Simulation summary

## Mo3ReS8 (Pmm2, orthorhombic), neutral point defect S_Mo (site 3 of 3), 24 atoms per supercell
PBE+D3(BJ) results
electronic density of states near the Fermi level (within about 0.4 eV): 0.405 states/eV per atom

## TiTaC<sub>2</sub> (#10)
PBE results
electronic density of states near the Fermi level (within about 0.4 eV): 0.292 states/eV per atom

## Pt<sub>2</sub>Pd<sub>2</sub>GeSi<sub>3</sub> (#6), -1.6% biaxial strain in the (001) plane, indexed on the ordered cell
PBE results
electronic density of states near the Fermi level (within about 0.4 eV): 0.285 states/eV per atom

## ordered NiGe<sub>0.125</sub>Si<sub>0.875</sub> (#8)
PBEsol results
electronic density of states near the Fermi level (within about 0.4 eV): 0.280 states/eV per atom